## β-Si3N4, Pb-for-Si substitution, neutral
r2SCAN results
minimum principal value of the onsite force-constant tensor Φii of the lead atom: 23.6 eV/Å²
on-site force constant of Pb along the intermediate principal axis: 28.0 eV/Å²
on-site force constant of Pb along the stiffest direction: 33.5 eV/Å²

## bare AlN(10-10), ordered monolayer of the phosphonic acid C12H11O3P (R-PO(OH)2 → RPO3H* + H*, R = biphenyl-4-yl, H* on a surface anion), 3.24 molecules per nm², 1 per cell
optB88-vdW on rev-vdW-DF2 geometries results
remark: this kind of calculation missed its lab check; such changes were mostly too negative; protons moved, so the layer isn't quite the equation's product
WF shift vs. uncoated substrate (flat-band vacuum-level step): 1.08 eV

## 4H-SiC (P63mc), Ga on Si's site next to a vacancy of C, 4H polytype, charge 0, spin 1/2, on the hexagonal site of Si and the quasi-cubic site of C, about Cs symmetry, nucleus: Si with 4 C at 1.88 to 1.89 Å, 3.03 Å from the atom with the most spin, mean of 2 alike
HSE06 results
remark: the isotropic part lacks core polarization
Si-29 contact hyperfine constant: -23.7 MHz
²⁹Si anisotropic HFCC A_aniso (A∥ = A_iso + 2A_aniso): -2.83 MHz

## Se-doped 2H-MoS2 (P63/mmc) with 1% of S sites substituted (3.7×10²⁰ cm⁻³), bulk layered crystal, periodic array of neutral dopants, at the undoped r2SCAN+rVV10 lattice, no spin-orbit coupling
TASK on r2SCAN+rVV10 geometries results
remark: not checked against measurements
conduction band velocity normalized to the undoped band's at the level one electron per dopant would reach (corrected for the dopant array's band folding): 1.01
conduction-band unfolding weight at the nominal Fermi energy for one electron per impurity: 100 %
Se character of the CB (at EF for 1 e⁻ per dopant): 0.4 %
projection of the pristine host conduction band onto the atom the dopant replaces, at the Fermi energy assuming one electron per dopant: 0.3 %

## bare C54-TiSi2(001), surface Ti atom (bonded to 8 Si, and to N of the adsorbate; 0.1 Å above the adsorbate-free surface's top heavy atom; one of 2 alike) beside intact adsorbed Sn(NMe2)4, coverage 0.64 per nm²
PBEsol ΔSCF on r2SCAN+rVV10 geometries results
remark: its lab check passed, but had no case like this; the thin slab distorts; the surface is metastable, as it has a lower form; partly dissociated, with a bond stretched by over 18%; its calibration, in a metal, may not carry over; at best metastable, as a reacted form is lower
EB(Ti 2p3/2) (EF = 0, calibrated to one experimental line): 454.20 eV

## PtAl2 (Fm-3m), free-standing wire, 1.46 nm across and running along [110],, 41 atoms per repeat, as Al27Pt14
RPBE on rescaled r2SCAN geometries results
remark: this method missed its lab check on elements' work functions
electron work function: 4.13 eV

## breaking of the Mo-O bond in a cluster model of MoO3, MoO2(OH)-OMoO2OH, on reaction with HF2⁻ in the aqueous phase, 1 further explicit water, etchant at 1 mol/L, a path on which the metal first binds the new group
ωB97M-V/C-PCM//B3LYP-D4 results
remark: this method missed its lab check; includes the metal's uptake of water; the metal may hold too few waters; with so few waters the separated reactants lie too high, so the etchant seems too reactive; forms with a further bridge, which can be much lower, were left out
Gibbs free energy change from the separated reactants to the product complex at 25 °C: -75.4 kJ/mol

## ZnEt2 adsorbed on Ge(100)-(2×1), with one SH and one H on each dimer, and every SH on the same side of the row, coverage 0.78 per nm², intact
r2SCAN+rVV10 results
remark: at best metastable, as a reacted form is lower in r2SCAN+rVV10
adsorption-induced deformation energy of the surface: 0.02 eV
adsorbate contribution to the deformation energy: 0.04 eV
interaction energy between the deformed adsorbate and the deformed surface: -0.74 eV
non-local van der Waals contribution to the adsorption energy: -0.39 eV

## amorphous oxide with a metal composition of In:Ga:Zn = 2:1:2, In atom (neighbours O at 2.11, 2.15, 2.23, 2.23, 2.29 and 2.36 Å; nearest metal Ga at 3.15 Å; 3.82 Å from the defect) at an O vacancy (charge +2; the missing O was bonded to 1 In, 1 Ga and 1 Zn; nearest metals Ga at 1.9 Å, Zn at 2.0 Å, In at 2.6 Å, Ga at 3.3 Å and Ga at 3.3 Å)
r2SCAN results
remark: such values missed their lab check, which had only other elements; a learned potential made the glass; includes a lasting rearrangement of the glass
¹¹⁵In C_Q: -135 MHz
η (EFG): 0.66

## 6-layer stack of BN in Ab Bc Ab Bc Ca Ab stacking, sites lettered from the bottom, anions in capitals
HSE06 on r2SCAN+rVV10 geometries results
remark: not checked against measurements
computed Eg: 5.41 eV

## OH-terminated α-cristobalite SiO2(101) bearing 4.9 single Si–OH groups per square nanometer, C atom (in C6H18N3Zr; bonded to 3 H and C; one of 2 alike) of the adsorbed product of the step O-Zr(NEtMe)3* + NH3 → O-Zr(NH2)(NEtMe)2* + HNEtMe (earlier: Zr(NEtMe)4 binds at O-H and loses NEtMe as HNEtMe), coverage 0.61 per nm²
HSE06 ΔSCF on r2SCAN+rVV10 geometries results
remark: not checked against measurements; the product may have lower forms
C 1s CLS referenced to C bonded to 3 H and C in the free Zr(NEtMe)4 molecule: -0.29 eV

## amorphous In-Ga oxide (In:Ga = 1:1), O atom (bonded to 2 In and 2 Ga at 1.89 to 2.22 Å), defect-free, quenched sample 7
r2SCAN results
remark: such values missed their lab check; a learned potential made the glass
¹⁷O quadrupolar coupling constant C_Q: -1.76 MHz
η (EFG): 0.72

## a-Zn2SiO4, reaction Si-O + H2 → Si-H + H-O of one molecule with one Si-O bond, at one 1.65 Å bond picked for a low product, with the attacked Si bonded to 4 O, and the leaving O to 1 Si and 2 Zn at angles of 91° and 111° to the bond, at the transition state
r2SCAN+rVV10 results
remark: a learned potential made the glass; other bonds change too; reducing the cations instead may be far more favourable
imaginary-mode wavenumber with the rest of the host held rigid: 506 cm⁻¹
separation between the Si under attack and the departing O: 1.80 Å
d(Si–H) between the attacked atom and the attacking atom from the molecule: 2.16 Å
H(attacking)–H(transferred) distance: 1.15 Å
distance between the leaving-group oxygen and the transferring hydrogen: 1.08 Å

## gaseous AlH2(OtBu), name: (tert-butoxo)dihydridoaluminium
binary-encounter-Bethe (BEB) theory on G0W0 levels//ωB97X-D3(BJ) results
remark: not checked against measurements
total ionization cross section at an incident electron energy of 12 eV: 0.335 Å²
total ionization cross section at an incident electron energy of 15 eV: 1.96 Å²
total ionization cross section at an incident electron energy of 20 eV: 5.93 Å²
total ionization cross section at an incident electron energy of 30 eV: 11.6 Å²
total ionization cross section at an incident electron energy of 50 eV: 16.0 Å²
total ionization cross section at an incident electron energy of 70 eV: 16.9 Å²

## amorphous Ta2O5 sandwiched between TiN(001) electrodes, Ta atom (bonded to 6 O at 1.81 to 2.24 Å; 3.1 Å into the amorphous Ta2O5 from the electrode's outer plane) in a stack
r2SCAN ΔSCF results
remark: atoms' shifts narrowly missed their lab check; one small model of the interface; a final state screened by an electron from the metal, up to 1 eV under the poorly screened one; the oxide's binding energies are probably too high
Ta 4f core-level shift relative to the free TaF5 molecule (solid BE from EF, molecular BE from E_vac): -10.04 eV

## surface-hydroxylated anatase TiO2(001) (4.7 OH_t/nm²), B atom (bonded to 3 F, and to O of the surface) of intact adsorbed BF3, coverage 0.78 per nm²
HSE06 ΔSCF on r2SCAN+rVV10 geometries results
remark: its lab check passed, but had no case like this; the real surface's full reconstruction is left out
B 1s core ionization energy (relative to the vacuum level of the surface with no adsorbate, calibrated using one experimental peak): 199.17 eV